DFT results

BaLaN in P4/nmm, No. 129 by SG4 => formation energy per atom -0.75 eV/atom
gold monosulfide (AuS) in Fm-3m, No. 225 by vdW-DF3-opt2 => formation energy per atom 0.05 eV/atom
V2W2S7Te in P3m1 by rev-vdW-DF2 => formation energy per atom -0.89 eV/atom
CuTlO2 in P-4m2 by RPA@r²SCAN => formation energy per atom -0.55 eV/atom
Hf5Te6Se2 in C2/m by OFR2 (remark: doubtful: it includes the strain energy of another functional's geometry) => formation energy per atom -1.00 eV/atom
PbGe11 in C222, No. 21 by SevenNet-0 (machine-learned potential) => formation energy per atom 0.06 eV/atom
Ba3BiAs4 in Immm by SevenNet-l3i5 (machine-learned potential) => formation energy per atom -0.87 eV/atom
InAl4Sb4As in I-4, No. 82 by HSE06 hybrid DFT => formation energy per atom -0.33 eV/atom
Na2MgCl2Br2 in Cmmm, No. 65 by vdW-DF2 => formation energy per atom -2.00 eV/atom
SrAg6F8 in R-3, No. 148 by PET-MAD-S 1.6 (machine-learned potential) => formation energy per atom -1.74 eV/atom
CoAgRu6 in P2/m, No. 10 by DFT (PBEsol) => formation energy per atom 0.27 eV/atom
NiAuAgIn2 in P3m1 by PET-OMat-S (machine-learned potential) => formation energy per atom -0.07 eV/atom